Calculated properties

FeAsSb [P2/m, monoclinic] | r2SCAN meta-GGA | lattice parameter a: 5.542 Å | b-axis length: 3.032 Å | c lattice constant: 6.266 Å | ρ: 7.973 g/cm3 | avg. NN distance rNN: 2.455 Å | average distance d_avg from Sb to the 4 nearest atoms: 2.560 Å
intermetallic Zr8OsRu [P-1, triclinic] | r²SCAN+SOC | electronic DOS in a window of about ±0.4 eV centered on the Fermi energy: 1.018 states/eV per atom